DFT results

hydrolytic cleavage of the silicon–oxygen bond of the SiO2 model compound SiF3-OSiH3 by H3O⁺ in aqueous acid, 1 further explicit water, etchant at 1 mol/L, associative path by ωB97M-V/SMD//B3LYP-D4 (remark: this method missed its lab check; a structure keeps a stray imaginary mode; with so few waters the separated reactants lie too high, so the etchant seems too reactive) → ΔEel(separated reactants → adduct IM2) 15.0 kJ/mol